Calculated properties

[r2SCAN] Ba(O2)F (space group Cm): stiffness matrix element C44 = 3.1 GPa, stiffness matrix element C55 = 9.9 GPa, stiffness matrix element C66 = 11.0 GPa, stiffness matrix element C15 = -4.3 GPa, stiffness matrix element C25 = 11.1 GPa, stiffness matrix element C35 = -1.2 GPa
[r2SCAN] Fe₃Ni₃Pd₂ (space group No. 47): stiffness matrix element C11 = 250 GPa, stiffness matrix element C12 = 153 GPa, stiffness matrix element C13 = 159 GPa, stiffness matrix element C22 = 278 GPa, stiffness matrix element C23 = 152 GPa, stiffness matrix element C33 = 242 GPa
[r2SCAN] La₈CoNi₂Rh (space group No. 10) (remark: elastically unstable): stiffness matrix element C11 = 25.9 GPa, stiffness matrix element C12 = 33.5 GPa, stiffness matrix element C13 = 17.2 GPa, stiffness matrix element C22 = 61.9 GPa, stiffness matrix element C23 = 32.0 GPa, stiffness matrix element C33 = 69.2 GPa
[r2SCAN] ZrTiSi2 (space group P21/m): stiffness matrix element C46 = -4.8 GPa
[r2SCAN] Y₂IrInC (space group No. 123): stiffness matrix element C11 = 177 GPa, stiffness matrix element C12 = 30.4 GPa, stiffness matrix element C13 = 80.3 GPa, stiffness matrix element C33 = 365 GPa, stiffness matrix element C44 = 48.2 GPa, stiffness matrix element C66 = 18.6 GPa
[r2SCAN] Cr₄Ir₅Zn (space group No. 123): stiffness matrix element C11 = 433 GPa, stiffness matrix element C12 = 66.4 GPa, stiffness matrix element C13 = 188 GPa, stiffness matrix element C33 = 301 GPa, stiffness matrix element C44 = 167 GPa, stiffness matrix element C66 = 94.8 GPa
[r2SCAN] HoMn₄Al₈ (space group No. 139): stiffness matrix element C11 = 241 GPa, stiffness matrix element C12 = 29.3 GPa, stiffness matrix element C13 = 33.3 GPa, stiffness matrix element C33 = 202 GPa, stiffness matrix element C44 = 77.0 GPa, stiffness matrix element C66 = 73.9 GPa
[r2SCAN+U] CaFeTi₂O₆ (space group No. 137): stiffness matrix element C11 = 383 GPa, stiffness matrix element C12 = 124 GPa, stiffness matrix element C13 = 126 GPa, stiffness matrix element C33 = 355 GPa, stiffness matrix element C44 = 106 GPa, stiffness matrix element C66 = 111 GPa
[r2SCAN] Rh₄IrPt₃ (space group No. 12): stiffness matrix element C46 = 1.8 GPa
[r2SCAN] Ru₄AuAl₅ (space group No. 123): stiffness matrix element C11 = 321 GPa, stiffness matrix element C12 = 157 GPa, stiffness matrix element C13 = 129 GPa, stiffness matrix element C33 = 336 GPa, stiffness matrix element C44 = 103 GPa, stiffness matrix element C66 = 128 GPa
[r2SCAN] TiFeRuGe (space group No. 216): stiffness matrix element C11 = 414 GPa, stiffness matrix element C12 = 149 GPa, stiffness matrix element C44 = 127 GPa
[r2SCAN] Ca2[B3O3(OH)6](OH)·3H2O (space group P-1): stiffness matrix element C44 = 25.6 GPa, stiffness matrix element C55 = 28.4 GPa, stiffness matrix element C66 = 26.9 GPa, stiffness matrix element C14 = -3.0 GPa, stiffness matrix element C15 = -9.1 GPa, stiffness matrix element C16 = -3.3 GPa
[r2SCAN] Ca₂VPt₇P₃ (space group No. 119): stiffness matrix element C11 = 240 GPa, stiffness matrix element C12 = 120 GPa, stiffness matrix element C13 = 128 GPa, stiffness matrix element C33 = 259 GPa, stiffness matrix element C44 = 66.0 GPa, stiffness matrix element C66 = 39.0 GPa
[r2SCAN] LaNiC2 (space group Amm2): stiffness matrix element C44 = 113 GPa, stiffness matrix element C55 = 81.1 GPa, stiffness matrix element C66 = 66.7 GPa
[r2SCAN+rVV10] C₅H₇N₃O₂ (space group No. 2): stiffness matrix element C11 = 38.7 GPa, stiffness matrix element C12 = 7.0 GPa, stiffness matrix element C13 = 16.2 GPa, stiffness matrix element C22 = 21.0 GPa, stiffness matrix element C23 = 8.7 GPa, stiffness matrix element C33 = 43.1 GPa
[r2SCAN] Ni₆GaSe₂ (space group No. 107): stiffness matrix element C11 = 202 GPa, stiffness matrix element C12 = 89.3 GPa, stiffness matrix element C13 = 101 GPa, stiffness matrix element C33 = 205 GPa, stiffness matrix element C44 = 65.3 GPa, stiffness matrix element C66 = 72.4 GPa